Calculated properties

Formula  Method  Remark  Minimum V distance at the step's foot [Å]  Bader partial charge at the base of the step [e]  Hirshfeld spin moment, absolute value, at the step's foot [Bohr magnetons]
single W adatom at a close-packed step of V(110)  DFT (PBEsol)  the adatom is metastable, as it's lower once it enters or rearranges the surface  2.32  -0.77  0.00